Relaxed structures from a DFT study of Pd on Si's site at the 90° Shockley partial in Si (Fd-3m)

They can include metastable forms and reference structures, such as a clean host or a free molecule. Learned potentials proposed many of the starting structures, and made any amorphous part.

The defect in the dipole's cell (PdSi575), relaxed in r2SCAN:
576
Lattice="18.8433 -18.9121 -0.0004 21.0148 18.9121 -0.0003 0 0 15.3992" pbc="T T T"
Si 16.446 -12.998 0.044
Si 23.081 -12.991 0.043
Si 18.663 -12.208 0.037
Si 25.254 -12.157 0.036
Si 11.927 -9.856 0.031
Si 14.166 -9.053 -0.002
Si 7.477 -6.658 0.05
Si 9.707 -5.789 0.045
Si 30.712 5.786 0.047
Si 32.942 6.654 0.049
Si 26.256 9.057 0.001
Si 28.496 9.854 0.031
Si 15.149 12.214 0
Si 21.754 12.211 0.034
Si 17.336 13.008 0.031
Si 23.97 12.999 0.045
Si 21.004 -16.153 0.098
Si 16.539 -15.358 0.084
Si 9.698 -3.372 0.066
Si 31.769 -2.859 0.115
Si 5.068 -2.748 0.106
Si 35.338 2.747 0.095
Si 8.648 2.901 0.126
Si 30.708 3.364 0.073
Si 4.338 3.568 0.099
Si 17.235 15.358 0.086
Si 23.871 15.358 0.087
Si 19.411 16.164 0.086
Si 37.89 -0.398 0.154
Si 2.479 0.402 0.186
Si 35.598 0.383 0.194
Si 4.738 -0.392 0.257
Si 9.094 0.622 0.53
Si 31.282 -0.6 0.59
Si 11.364 0.631 1.422
Si 29.03 -0.619 1.503
Si 15.748 -0.393 1.69
Si 24.65 0.41 1.734
Si 26.364 -5.93 1.85
Si 26.422 -3.594 1.819
Si 13.151 -3.473 1.822
Si 19.898 -3.541 1.831
Si 28.633 -2.908 1.804
Si 15.451 -2.74 1.818
Si 22.132 -2.736 1.825
Si 22.399 -0.385 1.774
Si 18.012 0.398 1.754
Si 18.286 2.748 1.815
Si 24.963 2.755 1.836
Si 11.777 2.914 1.782
Si 20.523 3.55 1.829
Si 13.991 3.602 1.8
Si 14.052 5.942 1.838
Si 15.292 -9.841 1.928
Si 21.943 -9.847 1.917
Si 28.52 -9.797 1.866
Si 17.524 -9.056 1.917
Si 24.139 -9.04 1.908
Si 30.739 -6.789 1.863
Si 17.558 -6.693 1.876
Si 24.159 -6.697 1.87
Si 13.086 -5.855 1.878
Si 19.79 -5.901 1.868
Si 27.259 3.498 1.853
Si 20.631 5.909 1.865
Si 27.331 5.873 1.894
Si 16.255 6.717 1.855
Si 22.864 6.7 1.878
Si 9.685 6.8 1.859
Si 16.274 9.065 1.887
Si 22.899 9.063 1.915
Si 11.904 9.809 1.865
Si 25.13 9.848 1.93
Si 18.476 9.856 1.909
Si 18.438 12.21 1.949
Si 17.684 -16.146 2.014
Si 19.884 -15.353 2.013
Si 13.088 -13.02 1.979
Si 19.78 -12.997 1.968
Si 15.314 -12.212 1.965
Si 21.979 -12.201 1.961
Si 10.814 -9.029 1.958
Si 10.828 -6.622 1.959
Si 32.914 -5.973 1.952
Si 6.321 -5.888 1.98
Si 32.855 -3.643 2.015
Si 6.248 -3.515 2.017
Si 34.985 -2.758 2.025
Si 8.469 -2.649 2.027
Si 31.952 2.66 2.033
Si 5.438 2.769 2.034
Si 34.174 3.52 2.013
Si 7.566 3.662 2.039
Si 7.506 5.993 1.967
Si 29.593 6.626 1.962
Si 29.61 9.031 1.959
Si 25.108 12.219 1.964
Si 20.636 13.005 1.961
Si 20.531 15.361 2.004
Si 22.729 16.152 2.016
Si 1.39 -0.402 2.091
Si 38.983 0.403 2.076
Si 34.607 -0.413 2.188
Si 5.809 0.423 2.203
Si 8.089 -0.31 2.388
Si 32.335 0.33 2.407
Si 12.378 -0.302 3.419
Si 28.033 0.316 3.48
Si 25.743 -0.395 3.623
Si 14.674 0.409 3.592
Si 29.646 -3.75 3.744
Si 25.42 -2.74 3.734
Si 12.027 -2.645 3.74
Si 19.079 -0.397 3.693
Si 21.331 0.411 3.704
Si 14.998 2.755 3.718
Si 17.219 3.547 3.742
Si 10.773 3.759 3.733
Si 18.637 -9.843 3.847
Si 25.223 -9.825 3.837
Si 27.42 -9.05 3.793
Si 14.168 -9.05 3.849
Si 20.851 -9.049 3.838
Si 14.198 -6.668 3.808
Si 20.883 -6.69 3.798
Si 27.423 -6.731 3.777
Si 29.642 -6.053 3.776
Si 16.452 -5.902 3.796
Si 23.097 -5.887 3.79
Si 16.552 -3.538 3.751
Si 23.199 -3.53 3.753
Si 18.812 -2.749 3.752
Si 28.392 2.661 3.76
Si 21.604 2.762 3.755
Si 23.864 3.553 3.765
Si 17.32 5.907 3.779
Si 23.968 5.915 3.802
Si 10.779 6.064 3.772
Si 12.998 6.741 3.771
Si 19.539 6.699 3.794
Si 26.221 6.685 3.82
Si 13.002 9.06 3.791
Si 19.57 9.057 3.83
Si 15.199 9.836 3.826
Si 21.786 9.85 3.844
Si 21.003 -16.153 3.945
Si 16.553 -15.35 3.935
Si 16.454 -12.99 3.895
Si 23.08 -12.992 3.892
Si 18.669 -12.203 3.888
Si 25.253 -12.159 3.885
Si 11.929 -9.851 3.882
Si 7.477 -6.657 3.902
Si 9.707 -5.789 3.896
Si 9.697 -3.371 3.917
Si 35.357 2.757 3.948
Si 30.725 3.383 3.923
Si 4.337 3.567 3.948
Si 30.716 5.796 3.899
Si 32.948 6.662 3.9
Si 26.253 9.063 3.854
Si 28.496 9.854 3.885
Si 15.172 12.168 3.867
Si 21.754 12.211 3.88
Si 17.345 13 3.882
Si 23.97 12.998 3.893
Si 17.248 15.351 3.933
Si 23.873 15.358 3.933
Si 19.423 16.16 3.94
Si 31.774 -2.884 3.953
Si 5.069 -2.748 3.952
Si 37.949 -0.395 4.025
Si 2.477 0.402 4.021
Si 8.646 2.898 3.977
Si 4.736 -0.392 4.097
Si 35.695 0.402 4.077
Si 31.327 -0.61 4.375
Si 9.09 0.62 4.381
Si 29.071 -0.615 5.318
Si 11.361 0.63 5.273
Si 15.748 -0.393 5.545
Si 28.649 -2.899 5.645
Si 22.418 -0.384 5.619
Si 18.011 0.399 5.614
Si 24.68 0.407 5.572
Si 11.775 2.913 5.633
Si 28.519 -9.797 5.715
Si 30.739 -6.787 5.709
Si 17.56 -6.691 5.726
Si 24.164 -6.692 5.719
Si 13.086 -5.855 5.729
Si 19.793 -5.899 5.719
Si 26.37 -5.923 5.697
Si 26.434 -3.584 5.663
Si 13.15 -3.473 5.674
Si 19.9 -3.539 5.681
Si 15.451 -2.739 5.671
Si 22.136 -2.733 5.674
Si 18.284 2.751 5.667
Si 24.973 2.753 5.681
Si 27.272 3.489 5.689
Si 13.99 3.601 5.653
Si 20.521 3.551 5.685
Si 14.052 5.94 5.694
Si 20.629 5.911 5.718
Si 27.337 5.867 5.737
Si 16.257 6.71 5.713
Si 22.862 6.701 5.732
Si 9.684 6.799 5.709
Si 11.903 9.81 5.713
Si 13.092 -13.019 5.829
Si 19.786 -12.993 5.819
Si 15.318 -12.21 5.815
Si 21.983 -12.197 5.812
Si 15.294 -9.84 5.778
Si 21.946 -9.843 5.768
Si 17.526 -9.055 5.767
Si 10.815 -9.029 5.809
Si 24.142 -9.036 5.758
Si 10.828 -6.622 5.81
Si 32.921 -5.988 5.796
Si 6.318 -5.885 5.83
Si 7.505 5.992 5.817
Si 29.598 6.621 5.817
Si 29.611 9.029 5.813
Si 16.28 9.054 5.751
Si 22.897 9.065 5.767
Si 18.48 9.85 5.76
Si 25.128 9.85 5.783
Si 18.448 12.202 5.797
Si 25.105 12.221 5.816
Si 20.644 13 5.812
Si 17.697 -16.142 5.866
Si 19.892 -15.348 5.864
Si 32.868 -3.661 5.85
Si 6.245 -3.512 5.867
Si 34.995 -2.766 5.866
Si 8.466 -2.648 5.878
Si 1.425 -0.4 5.945
Si 39.042 0.413 5.931
Si 31.963 2.655 5.876
Si 5.434 2.769 5.884
Si 34.182 3.522 5.863
Si 7.564 3.661 5.889
Si 20.545 15.355 5.853
Si 22.739 16.151 5.865
Si 34.639 -0.418 6.022
Si 5.797 0.421 6.053
Si 8.081 -0.31 6.238
Si 32.366 0.319 6.201
Si 12.375 -0.303 7.269
Si 28.066 0.323 7.316
Si 14.669 0.408 7.443
Si 19.097 -0.396 7.545
Si 25.772 -0.393 7.466
Si 27.422 -9.047 7.642
Si 20.887 -6.688 7.648
Si 27.426 -6.727 7.624
Si 29.644 -6.049 7.622
Si 16.453 -5.902 7.646
Si 23.102 -5.883 7.64
Si 29.657 -3.747 7.588
Si 16.555 -3.538 7.602
Si 23.206 -3.526 7.6
Si 18.817 -2.748 7.603
Si 25.428 -2.734 7.578
Si 12.026 -2.645 7.59
Si 21.36 0.407 7.559
Si 28.402 2.663 7.602
Si 14.997 2.753 7.569
Si 21.613 2.76 7.606
Si 17.219 3.545 7.596
Si 23.875 3.545 7.615
Si 10.772 3.762 7.584
Si 17.322 5.902 7.635
Si 10.778 6.069 7.623
Si 19.538 6.701 7.647
Si 12.996 6.75 7.623
Si 13 9.073 7.645
Si 16.458 -12.99 7.745
Si 23.081 -12.991 7.744
Si 18.672 -12.201 7.739
Si 25.254 -12.157 7.736
Si 11.93 -9.855 7.733
Si 18.639 -9.841 7.697
Si 25.225 -9.823 7.687
Si 14.168 -9.052 7.699
Si 20.854 -9.046 7.688
Si 14.199 -6.669 7.659
Si 9.706 -5.788 7.746
Si 23.972 5.909 7.652
Si 26.226 6.676 7.668
Si 19.571 9.059 7.684
Si 26.255 9.057 7.703
Si 15.197 9.846 7.682
Si 21.786 9.852 7.697
Si 28.494 9.859 7.732
Si 15.171 12.182 7.724
Si 21.755 12.212 7.735
Si 17.353 12.992 7.726
Si 23.969 13 7.747
Si 21.004 -16.152 7.8
Si 16.558 -15.349 7.786
Si 7.475 -6.654 7.75
Si 9.696 -3.371 7.767
Si 31.792 -2.903 7.779
Si 5.068 -2.747 7.806
Si 35.366 2.751 7.794
Si 8.646 2.901 7.827
Si 30.739 3.351 7.781
Si 4.337 3.568 7.8
Si 30.723 5.778 7.753
Si 32.948 6.655 7.75
Si 17.265 15.338 7.769
Si 23.871 15.36 7.788
Si 19.435 16.158 7.783
Si 37.985 -0.395 7.856
Si 2.477 0.402 7.889
Si 35.748 0.404 7.893
Si 4.736 -0.391 7.959
Si 31.381 -0.625 8.163
Si 9.087 0.621 8.23
Si 29.136 -0.601 9.148
Si 11.358 0.631 9.122
Si 15.747 -0.394 9.392
Si 24.736 0.396 9.44
Si 26.377 -5.912 9.544
Si 26.444 -3.574 9.506
Si 13.15 -3.473 9.523
Si 19.907 -3.54 9.531
Si 28.657 -2.873 9.481
Si 15.45 -2.74 9.519
Si 22.147 -2.734 9.526
Si 22.453 -0.387 9.479
Si 18.011 0.398 9.458
Si 18.286 2.748 9.516
Si 24.985 2.748 9.534
Si 11.774 2.913 9.483
Si 27.283 3.478 9.542
Si 13.989 3.601 9.502
Si 20.524 3.551 9.532
Si 14.051 5.94 9.541
Si 15.289 -9.85 9.628
Si 21.949 -9.842 9.618
Si 28.523 -9.786 9.566
Si 17.522 -9.061 9.617
Si 24.145 -9.031 9.608
Si 30.739 -6.758 9.566
Si 17.559 -6.695 9.576
Si 24.171 -6.687 9.569
Si 13.085 -5.855 9.578
Si 19.793 -5.9 9.569
Si 20.631 5.91 9.568
Si 27.341 5.86 9.588
Si 16.256 6.712 9.564
Si 22.864 6.7 9.58
Si 9.686 6.808 9.56
Si 16.278 9.058 9.603
Si 22.898 9.064 9.617
Si 11.903 9.831 9.569
Si 25.13 9.848 9.631
Si 18.478 9.855 9.613
Si 17.69 -16.147 9.721
Si 19.888 -15.351 9.717
Si 13.081 -13.047 9.677
Si 19.784 -12.994 9.67
Si 15.309 -12.227 9.664
Si 21.982 -12.197 9.663
Si 10.815 -9.028 9.657
Si 10.828 -6.622 9.659
Si 32.92 -5.958 9.655
Si 6.319 -5.886 9.681
Si 32.865 -3.618 9.714
Si 6.245 -3.513 9.719
Si 35.021 -2.783 9.696
Si 8.466 -2.648 9.728
Si 31.96 2.555 9.739
Si 5.438 2.771 9.736
Si 34.169 3.479 9.712
Si 7.567 3.665 9.74
Si 7.508 5.998 9.667
Si 29.597 6.629 9.656
Si 29.61 9.033 9.656
Si 18.443 12.207 9.654
Si 25.107 12.219 9.666
Si 20.64 13.003 9.665
Si 20.536 15.359 9.71
Si 22.732 16.153 9.721
Si 1.404 -0.399 9.81
Si 34.728 -0.435 9.824
Si 39.005 0.405 9.805
Si 5.804 0.424 9.908
Si 32.471 0.169 10.013
Si 8.085 -0.309 10.09
Si 12.375 -0.302 11.117
Si 28.21 0.295 11.226
Si 25.852 -0.413 11.337
Si 14.67 0.408 11.29
Si 29.69 -3.626 11.448
Si 16.554 -3.539 11.45
Si 18.816 -2.749 11.45
Si 25.448 -2.744 11.437
Si 12.026 -2.645 11.439
Si 19.091 -0.398 11.387
Si 21.35 0.408 11.393
Si 14.997 2.753 11.418
Si 17.219 3.544 11.443
Si 10.773 3.763 11.433
Si 18.635 -9.846 11.547
Si 25.239 -9.804 11.537
Si 14.168 -9.053 11.548
Si 20.851 -9.049 11.537
Si 27.438 -9.014 11.491
Si 14.199 -6.67 11.507
Si 20.887 -6.689 11.498
Si 27.452 -6.684 11.475
Si 29.671 -5.963 11.476
Si 16.453 -5.903 11.495
Si 23.104 -5.884 11.489
Si 23.216 -3.527 11.452
Si 28.416 2.66 11.461
Si 21.613 2.76 11.452
Si 23.876 3.546 11.459
Si 17.322 5.903 11.483
Si 23.972 5.91 11.5
Si 10.779 6.069 11.472
Si 12.997 6.748 11.47
Si 19.538 6.701 11.496
Si 26.226 6.676 11.515
Si 13 9.07 11.49
Si 19.571 9.059 11.534
Si 15.193 9.852 11.531
Si 21.786 9.852 11.546
Si 21.007 -16.149 11.65
Si 16.544 -15.361 11.639
Si 16.447 -13 11.596
Si 23.088 -12.983 11.593
Si 18.664 -12.207 11.588
Si 25.262 -12.143 11.585
Si 11.932 -9.855 11.58
Si 7.476 -6.657 11.6
Si 9.707 -5.789 11.596
Si 9.697 -3.371 11.616
Si 31.808 -2.667 11.58
Si 30.731 3.379 11.599
Si 4.341 3.574 11.65
Si 30.722 5.794 11.584
Si 32.948 6.656 11.594
Si 26.256 9.057 11.551
Si 28.495 9.855 11.582
Si 15.162 12.191 11.576
Si 21.754 12.212 11.585
Si 17.343 13 11.586
Si 23.969 12.999 11.596
Si 17.244 15.349 11.635
Si 23.871 15.359 11.639
Si 19.419 16.16 11.643
Si 5.067 -2.747 11.656
Si 37.928 -0.398 11.742
Si 2.478 0.404 11.74
Si 35.346 2.735 11.651
Si 8.647 2.9 11.677
Si 4.737 -0.391 11.808
Si 35.656 0.376 11.799
Pd 31.119 -0.404 11.901
Si 9.091 0.622 12.081
Si 11.361 0.631 12.972
Si 29.091 -0.584 13.234
Si 15.748 -0.394 13.239
Si 22.434 -0.388 13.307
Si 18.011 0.397 13.304
Si 24.708 0.398 13.256
Si 11.776 2.914 13.332
Si 28.521 -9.785 13.413
Si 30.731 -6.762 13.402
Si 17.557 -6.697 13.425
Si 24.166 -6.693 13.419
Si 13.085 -5.856 13.427
Si 19.791 -5.903 13.417
Si 26.372 -5.921 13.401
Si 26.441 -3.588 13.376
Si 13.15 -3.474 13.372
Si 19.903 -3.542 13.378
Si 28.647 -2.872 13.383
Si 15.451 -2.741 13.368
Si 22.142 -2.736 13.37
Si 18.286 2.747 13.364
Si 24.98 2.747 13.378
Si 27.277 3.482 13.389
Si 13.991 3.601 13.35
Si 20.524 3.55 13.379
Si 14.052 5.941 13.39
Si 20.631 5.91 13.416
Si 27.339 5.862 13.435
Si 16.256 6.713 13.412
Si 22.864 6.7 13.428
Si 9.686 6.808 13.407
Si 16.277 9.06 13.449
Si 11.902 9.829 13.408
Si 13.068 -13.048 13.527
Si 19.782 -12.996 13.518
Si 15.3 -12.231 13.514
Si 21.981 -12.198 13.511
Si 15.285 -9.854 13.477
Si 21.946 -9.844 13.467
Si 17.518 -9.064 13.466
Si 10.815 -9.031 13.506
Si 24.142 -9.036 13.457
Si 10.828 -6.624 13.508
Si 6.32 -5.887 13.53
Si 32.888 -5.908 13.475
Si 32.818 -3.544 13.521
Si 7.508 5.998 13.516
Si 29.599 6.62 13.506
Si 29.611 9.027 13.506
Si 22.899 9.064 13.466
Si 25.13 9.848 13.48
Si 18.477 9.856 13.463
Si 18.441 12.209 13.505
Si 25.107 12.219 13.515
Si 20.639 13.003 13.515
Si 17.688 -16.147 13.569
Si 19.886 -15.351 13.565
Si 6.246 -3.514 13.568
Si 34.983 -2.758 13.566
Si 8.467 -2.648 13.577
Si 31.896 2.612 13.56
Si 5.439 2.771 13.585
Si 34.144 3.478 13.559
Si 7.567 3.665 13.589
Si 20.533 15.358 13.56
Si 22.73 16.152 13.57
Si 1.405 -0.4 13.657
Si 34.471 -0.444 13.696
Si 39.007 0.406 13.651
Si 5.805 0.423 13.756
Si 8.087 -0.309 13.939
Si 32.088 0.227 13.91
Si 12.377 -0.303 14.966
Si 27.973 0.338 15.089
Si 14.671 0.408 15.139
Si 19.09 -0.398 15.234
Si 25.71 -0.4 15.197
Si 21.35 0.408 15.238
Si 27.422 -9.047 15.343
Si 20.882 -6.693 15.347
Si 27.425 -6.728 15.329
Si 29.645 -6.053 15.331
Si 16.452 -5.903 15.344
Si 23.096 -5.889 15.339
Si 29.652 -3.751 15.307
Si 16.554 -3.539 15.299
Si 23.196 -3.533 15.304
Si 18.816 -2.749 15.298
Si 25.416 -2.746 15.287
Si 12.027 -2.646 15.288
Si 28.372 2.671 15.328
Si 14.998 2.753 15.266
Si 21.611 2.76 15.3
Si 17.22 3.543 15.292
Si 23.872 3.547 15.306
Si 10.774 3.764 15.282
Si 17.323 5.901 15.33
Si 23.972 5.91 15.348
Si 10.779 6.07 15.32
Si 19.539 6.7 15.344
Si 12.998 6.751 15.317
Si 12.998 9.074 15.334
Si 18.634 -9.847 15.396
Si 25.225 -9.823 15.387
Si 20.849 -9.052 15.386
Si 14.198 -6.67 15.356
Si 26.225 6.677 15.364
Si 19.571 9.059 15.382
Si 15.187 9.869 15.365
Si 21.786 9.851 15.395
